1. the gas-phase abstraction Ir(EtCp)(cod) + CH3 → Ir(cyclo[C(CH2CH2)CHCHCHCH])(cod) + CH4, cod: 1,5-cyclooctadiene: ωB97X-D3(BJ) C–H bond distance (reacting bond, first reactant) 1.10 Å, Mayer bond order of the first reactant's reacting carbon–hydrogen bond 0.97, Hirshfeld partial charge on the Ir atom of the first reactant 0.19 e, reaction-centre C charge in the first reactant by Hirshfeld partitioning -0.12 e
2. reactant complex of the gas-phase abstraction Ir(acac)(cod) + OH → Ir(cyclo[CH2CH2CHCHCH2CHCHCH])(acac) + H2O, doublet; acac: acetylacetonate, cod: 1,5-cyclooctadiene: ωB97X-D3(BJ) scissile C–H bond distance 1.10 Å, Mayer bond order of the C–H bond broken in the reaction 0.93, d(O–H) for the bond formed by the reaction 2.68 Å, bond order (Mayer) of the O–H bond formed on going from reactants to products 0.00
3. transition state for the gas-phase abstraction reaction SiH3N(CH3)2 + H → SiH3N(CH2)(CH3) + H2, on the doublet potential energy surface: ωB97X-D3(BJ) C···H separation in the bond undergoing cleavage 1.29 Å, Mayer bond order of the breaking C–H bond 0.58, H···H distance (forming bond) 1.03 Å, Mayer bond order (MBO) of the H–H bond being formed 0.40
4. the transition state of the gas-phase abstraction Cu(iPr-amd) + H → Cu(CH3CH(CH2)NC(CH3)NCH(CH3)CH3) + H2, doublet path; iPr-amd: N,N'-diisopropylacetamidinate: ωB97X-D3(BJ) C···H separation in the bond undergoing cleavage 1.65 Å, Mayer bond order of the breaking C–H bond 0.28, H···H distance (forming bond) 1.09 Å, Mayer bond order (MBO) of the H–H bond being formed 0.32